Simulation summary

At the G₀W₀@r²SCAN level, CdLu2Te4 [Fd-3m, #227] (start: r²SCAN) shows a smallest direct energy gap from single-shot GW with r²SCAN orbitals and eigenvalues of 1.11 eV and a G₀W₀/r²SCAN gap difference Eg(direct) − Eg(fundamental) of 0.00 eV.
At the G₀W₀@r²SCAN level, K3VO4 [P-1] (start: r²SCAN) shows a smallest direct energy gap from single-shot GW with r²SCAN orbitals and eigenvalues of 6.88 eV and a G₀W₀/r²SCAN gap difference Eg(direct) − Eg(fundamental) of 0.09 eV.